Simulation summary

compound, case, functional, remark, result
alpha-cristobalite SiO2 (101) surface carrying 4.9 × 10¹⁴ single silanols/cm², "band of the O-H stretch of weakly hydrogen-bonded OH bonded to Si (one mode per cell) at the reacting site before the step Y-O-H* + HfCl4 → Y-O-HfCl3* + HCl (earlier: YCp3 binds at O-H and loses Cp as CpH, then H2O replaces the grafted group's Cp with OH, releasing CpH (twice)), 1.6 nm² supercell", rev-vdW-DF2, "such values missed their lab check in r2SCAN+rVV10; one OH had gained or lost an atom beforehand, which the equation doesn't show", harmonic wavenumber 3516 cm-1
otherwise H-covered Si(110), "band of the Si-H stretch of SiH bonded to three Si (2 modes per cell) beside the reacting site before the step BH3(g) → BH2* + H* (at two bonded surface atoms (bare Si and bare Si)), 1.3 nm² cell", rev-vdW-DF2, -, harmonic wavenumber (intensity-weighted mean) 2058 cm-1
β-Si3N4(0001) surface terminated with 6.0 NH2 and 6.0 NH per nm², "band of the rock of NH2 bonded to Hf and Si (mixed with the Si-N stretch of NH2 bonded to Hf and Si; one mode per cell) at the reacting site before the step N-HfCl2(NH2)* + NH3 → N-HfCl(NH2)2* + HCl (earlier: HfCl4 binds at N-H and loses Cl as HCl, then NH3 replaces the grafted group's Cl with NH2, releasing HCl), 1.5 nm² supercell", DFT (PBEsol), such values missed their lab check in r2SCAN+rVV10, harmonic wavenumber 816 cm-1
p(2×2)-O on Ru(0001) at a quarter monolayer in hcp hollows, "band of the antisymmetric W-F stretch of F bonded to Ru and W (one mode per cell) at the reacting site after the step WF6 → WF5* + F*, 1.0 nm² supercell", DFT (PBEsol), such values missed their lab check in r2SCAN+rVV10; the product may have lower forms, harmonic wavenumber 465 cm-1
amorphous InGaZnO4 with 6.9 OH per nm², "band of the Al-O stretch of O bonded to Al, Ga and In (mixed with the In-O stretch of O bonded to Al, Ga and In; one mode per cell) at the reacting site before the step O-AlMe(OiPr)* + H2O → O-Al(OH)(OiPr)* + CH4 (earlier: AlMe2(OiPr) monomer binds at O-H and loses Me as CH4), 1.2 nm² cell", r2SCAN+rVV10, "such values missed their lab check in r2SCAN+rVV10; one small patch, and a learned potential made the glass", harmonic wavenumber 750 cm-1; harmonic wavenumber with D in place of H 748 cm-1
2H-molybdenum disulfide, "Cl_{S}-N_{S} complex, 2H polytype, at the measured lattice, charge -1, Cs symmetry, local vibrational mode: the highest of 4", RPBE, -, harmonic wavenumber 583 cm-1
"OH-covered monoclinic HfO2(-111) (2.3 terminal OH nm⁻², 2.3 bridging OH nm⁻²)", "band of the symmetric N-C stretch of CH3 bonded to N (one mode per cell) at the reacting site after the step O-H* + SiMe2(NMe2)2 → O-SiMe2(NMe2)* + HNMe2, 1.3 nm² supercell", r2SCAN+rVV10, such values missed their lab check in r2SCAN+rVV10; the product may have lower forms, harmonic wavenumber 909 cm-1; harmonic wavenumber with D in place of H 805 cm-1